| compound | symmetry | method | result |
|---|---|---|---|
| LaInSe3 | C2/m | r2SCAN+rVV10 | atomic volume 29.1 Å^3/atom |
| InThMo2N5 | P-1 | r2SCAN | mass per unit volume 8.63 g/cc; decomposition energy ΔEd (compound minus competing phases) 142 meV per atom; E_coh 5.56 eV atom⁻¹; density of states at the Fermi level 0.05 per eV per atom |
| tellurium disulfide | P21212 | HSE06 | calculated E_gap 1.75 eV |
| NiCr3O6 | P21 | r2SCAN+U | mass per unit volume 5.11 g/cc; decomposition energy ΔEd (compound minus competing phases) 113 meV per atom |
| La2O2(N2)(NO3)2 | C2/m | r2SCAN+U | atomic volume 14.8 Å^3/atom |
| Co3Rh5 | P63/mmc | PBEsol | atomic volume 12.6 Å^3/atom |
| RbTiCdAs2 | Pbcm | r2SCAN | formation energy from the elements -0.65 eV atom⁻¹ |
| Tl4O(CO3) | Cm | r2SCAN | mass per unit volume 7.51 g/cc; decomposition energy ΔEd (compound minus competing phases) 48 meV per atom; E_coh 4.03 eV atom⁻¹ |